orthorhombic platinum monosilicide, (001)-oriented surface, t_film = 5.9 Å
functional: PW91
remark: doubtful: it includes the strain energy of another functional's geometry
surface energy σ: 1.47 J/m2

defect stannite ZnIn2Se4 (I-42m), (101) surface, 15.7 Å film
functional: PBE+D3
remark: doubtful: it includes the strain energy of another functional's geometry
surface energy σ: 0.61 J/m2

hexagonal trisilver arsenide (Ag3As) (P6_3/mmc, no. 194), (0001)-oriented surface, t_film = 9.6 Å
functional: PW91
remark: doubtful: it includes the strain energy of another functional's geometry
surface energy σ: 0.59 J/m2

L12 scandium trialuminide (Pm-3m, no. 221), (111)-oriented surface, t_film = 11.8 Å
functional: GGA-PBEsol
surface energy σ: 1.40 J/m2

rhombohedral KScO2 (R-3m, no. 166), (11-20)-oriented surface, t_film = 6.4 Å
functional: SevenNet-l3i5 (machine-learned potential)
surface energy σ: 0.77 J/m2

ramsdellite manganese(IV) oxide (Pnma, no. 62), (001)-oriented surface, t_film = 9.2 Å
functional: PET-OMat-S (machine-learned potential)
remark: not the ground state
surface energy σ: 0.66 J/m2

MgTe (P63mc), (10-10) surface, 3.9 Å film
functional: PET-OMat-S (machine-learned potential)
surface energy σ: 0.26 J/m2

hexagonal Mg3Sn (P6_3/mmc, no. 194), (0001)-oriented surface, t_film = 10.3 Å
functional: MACE-MPA-0 (machine-learned potential)
surface energy σ: 0.46 J/m2

face-centered cubic elemental tin, (110)-oriented surface, t_film = 5.1 Å
functional: DFT-LDA
surface energy σ: 0.52 J/m2
experiment: Sn (I41/amd): mean surface energy = 0.68 J/m² (polycrystal)

rock-salt stannous telluride, (110)-oriented surface, t_film = 9.0 Å
functional: DFT-LDA
remark: doubtful: it includes the strain energy of another functional's geometry
surface energy σ: 0.42 J/m2

monoclinic TaWC2 (C2/m, no. 12), (010)-oriented surface, t_film = 7.8 Å
functional: GGA-PBEsol
surface energy σ: 3.15 J/m2

orthorhombic Nb3CN2 (Immm, no. 71), (001)-oriented surface, t_film = 18.8 Å
functional: GGA-PBE
remark: doubtful: it includes the strain energy of another functional's geometry
surface energy σ: 1.79 J/m2

Ni (Fm-3m), (111) surface, 4.1 Å film
functional: r²SCAN
surface energy σ: 2.13 J/m2
experiment: Ni (Fm-3m): mean surface energy = 2.28 J/m² (crystal-vapor)

L10 FeNi (P4/mmm, no. 123), (110)-oriented surface, t_film = 8.7 Å
functional: r²SCAN
remark: doubtful: it includes the strain energy of another functional's geometry
surface energy σ: 2.58 J/m2

magnesium metasilicate perovskite, (001)-oriented surface, t_film = 9.5 Å
functional: DFT-LDA
surface energy σ: 1.79 J/m2

tetragonal tin difluoride, (001)-oriented surface, t_film = 10.2 Å
functional: DFT-LDA
remark: doubtful: it includes the strain energy of another functional's geometry
surface energy σ: 0.26 J/m2